DFT results

| formula | symmetry | system | functional | remark | result |
|---|---|---|---|---|---|
| gaseous MnI(CO)3 | - | name: tricarbonyliodomanganese | r2SCAN-D4//ωB97X-D3(BJ) | not checked against measurements; the double hybrid and the other functionals disagree; a ground state's spin is unsure | vertical ionization energy 9.01 eV |
| In-Zn-O in the amorphous phase (In:Zn at. ratio 2:1) | - | O atom (neighbours Zn at 2.09 Å (which has 4 O), In at 2.14 Å (3 O), In at 2.18 Å (6 O), In at 2.26 Å (6 O); 3.02 Å from the defect) at an O vacancy (charge +1; the missing O was bonded to 3 In; nearest metals In at 2.0 Å, In at 2.1 Å, In at 2.9 Å, In at 3.2 Å and In at 3.7 Å) | LAK on r2SCAN geometries | not checked against measurements; a learned potential made the glass; it may ionize in a larger cell; this form is never the stable one in HSE06 | isotropic ¹⁷O hyperfine coupling -54.4 MHz; principal ¹⁷O hyperfine value (smallest in size) -47.0 MHz; principal ¹⁷O hyperfine value (middle in size) -47.3 MHz; principal ¹⁷O hyperfine value (largest in size) -68.8 MHz |
| (001) face of bare monoclinic WO3 | - | ordered monolayer of the alcohol C4H10O (R-OH → RO* + H*, R = butyl, H* on a surface anion), surface density 3.69 molecules per nm², 2 in each cell | rev-vdW-DF2 | this kind of calculation missed its lab check; such changes were mostly too negative; protons moved, so the layer isn't quite the equation's product | change in work function on coating (the step in the vacuum level, with no band bending) -2.04 eV |
| a-In–Ga–Zn–O with cation ratio In:Ga:Zn = 3:1:2 | - | O atom (bonded to 3 In and 1 Zn at 2.10 to 2.21 Å), non-defective cell, melt-quench realization 6 | r2SCAN with semicore states | such values missed their lab check; a learned potential made the glass | quadrupole coupling C_Q of ¹⁷O -2.19 MHz |
| clean (110) surface of molybdenum | - | reaction MoO2Cl2 → MoO2Cl* + Cl* at a full inhibitor layer of hexamethyldisilazane (bound by SiMe3(NHSiMe3) → SiC3H10N* + SiC3H9*; 1.3 per nm²), at a gas pressure of 10 Pa, in a 1.54 nm² simulation cell | transition-state theory on r2SCAN+rVV10 | not checked against measurements; an unconfirmed saddle; the inhibitors move aside, over an unknown barrier; with estimated vibrations | log10 of the reverse rate constant in s⁻¹ (400 °C) 10.5; log10 of the reaction probability per collision (400 °C) 0.0 |
| underdense amorphous InGaZnO4 of density 4.75 g/cm³ | - | O atom (bonded to 2 In, 1 Ga and 1 Zn; 3.03 Å from the defect) at an O vacancy holding one H (charge -1; as H on metal; the missing O was bonded to 2 In and 1 Ga; nearest metals Ga at 1.9 Å, In at 2.0 Å, In at 2.2 Å, Zn at 3.3 Å and Zn at 3.4 Å) | r2SCAN | not checked against measurements; a learned potential made the glass; the structure isn't a minimum in HSE06; metals trap two of the electrons, and in HSE06 such forms are almost never as stable as charge +1; without the cell's charged background, about 0.2 eV higher per unit of positive charge; with the core hole its sign may differ | initial-state O 1s binding-energy shift (relative to its element's mean in the defect-free film) 0.30 eV; initial-state O 1s binding-energy shift (relative to the same atom without the defect) -0.07 eV |
| niobium disilicide (NbSi2) | P6_222, no. 180 | free-standing (0001) slab, 0.22 nm thick,, 1 monolayer, 300 K, transport along [10-10] | RPBE on rescaled r2SCAN geometries | not checked against measurements | ballistic conductance per width 5.20 G₀/nm; ballistic conductance per cross-sectional area 1.82 ×10¹⁵ S/m²; ratio to the bulk's ballistic conductance per area 5.32; ratio to the bulk's conductivity (at the same constant relaxation time) 8.25; share of the ballistic conductance in the majority spin channel 51 % |
| interstitial hydrogen in amorphous indium gallium oxide (In:Ga = 1:5) | - | mean across sites | HSE06 (relaxed in HSE06) | a learned potential made the glass; not checked against measurements | lowest single-hop barrier (charge +1, the proton moves to another O) 0.80 eV |
| bare W(110) | - | reaction HfCp(NMe2)3 → C11H22HfN3* + H* (by C-H scission; HfCp(NMe2)3 = (cyclopentadienyl)tris(dimethylamido)hafnium) at a full inhibitor layer of C6H6 (bound by C6H6 → C6H5* + ½ H2; 2.7 per nm²), 1.48 nm² cell, gas at 10 Pa | transition-state theory on rev-vdW-DF2//r2SCAN+rVV10 | not checked against measurements; a product has no bond to the surface, and might desorb; with estimated vibrations | log10 of the reverse rate constant in s⁻¹ (250 °C) 8.3 |
| a-In–Ga–Zn–O with cation ratio In:Ga:Zn = 1:2:1 | - | O atom (bonded to 3 In and 1 Ga at 1.89 to 2.37 Å), non-defective cell, melt-quench realization 1 | r2SCAN with semicore states | such values missed their lab check; a learned potential made the glass | quadrupole coupling C_Q of ¹⁷O 4.71 MHz |
| CuGe2Hf | P4/nmm, no. 129 | - | r2SCAN + Boltzmann transport with electron-phonon scattering | this method missed its lab check on Hall coefficients for a constant mean free path | ordinary weak-field Hall coefficient at 295 K (negative if electron-like) (field along a) 4.18 ×10⁻¹⁰ m³/C; ordinary weak-field Hall coefficient at 295 K (negative if electron-like) (field along c) 0.328 ×10⁻¹⁰ m³/C; ordinary weak-field Hall coefficient at 295 K (negative if electron-like) (averaged over directions) 2.90 ×10⁻¹⁰ m³/C; phonon-limited Hall mobility at 295 K (from the means over directions) 14 cm²/(V s) |
| gas-phase dissociative ionization e⁻ + ZnCpCl → ZnCp + Cl⁺ + 2 e⁻ | - | - | ωB97M-V//ωB97X-D3(BJ) | not checked against measurements | thermochemical threshold energy at 0 K 17.38 eV |
| reaction AlCpI* → Al(Cp)* + I* on Al-terminated γ-TiAl(110) | - | - | harmonic transition-state theory on optB88-vdW//rev-vdW-DF2 | the same calculation in rev-vdW-DF2 missed its lab check on barriers | log10 of the forward rate constant in s⁻¹ (200 °C) 11.7; log10 of the forward rate constant in s⁻¹ (300 °C) 11.8; log10 of the forward rate constant in s⁻¹ (400 °C) 11.9; log10 of the backward rate constant in s⁻¹ (300 °C, per site at unit coverages) 12.6 |
| Si at the Σ5 (310)[001] symmetric tilt grain boundary in fcc Rh | - | substituting for Rh 1.8 Å from the boundary plane, one solute atom per 0.91 nm² | r2SCAN | this method missed its lab check | segregation energy from a substitutional site in bulk Rh (negative if bound) -0.68 eV |
| the reaction SiF4* → SiF3* + F* on Ir(211) precovered with 16.4 Si per nm² | - | 1.09 nm² cell | harmonic transition-state theory on RPBE//rev-vdW-DF2 | the surface itself rearranges; the layer rearranges into a lower form than its reference; the layer is metastable | log10 of the forward rate constant in s⁻¹ (200 °C) -0.2; log10 of the forward rate constant in s⁻¹ (300 °C) 1.8; log10 of the forward rate constant in s⁻¹ (400 °C) 3.3; log10 of the backward rate constant in s⁻¹ (300 °C, per site at unit coverages) -3.0 |
| hydroxylated anatase TiO2(001) with 4.7 terminal OH/nm² after adsorption of 1.6 HF/nm² | - | lateral cell area of 1.28 nm² | HSE06//r2SCAN+rVV10 | a rebuilt layer, which a real surface needn't reach | shift of the vacuum level from the unmodified surface (against the potential deep in the slab) -0.36 eV |